In8Ag4K (space group I4/mmm) | DFT (r2SCAN) | mean atomic volume 23.2 Å³ per atom
aluminium monosulfide (AlS) (space group R3m) | HSE06+D3 | mean atomic volume 20.9 Å³ per atom
Cu4TiSi3 (space group P4/mmm) | DFT (r2SCAN) | mean atomic volume 13.7 Å³ per atom
W4Ca7O19 (space group C2/m) | r²SCANh | mean atomic volume 12.0 Å³ per atom
AlMg6O8 (space group Fm-3m) | r²SCAN+rVV10 | mean atomic volume 9.6 Å³ per atom
CdMgO2 (space group R-3m) | DFT (r2SCAN) | mean atomic volume 11.2 Å³ per atom
GaCd2CuTe4 (space group I-42m) | HSEsol | mean atomic volume 30.2 Å³ per atom
ZnCsBr3 (space group Pnma) | r²SCAN+rVV10 | mean atomic volume 33.2 Å³ per atom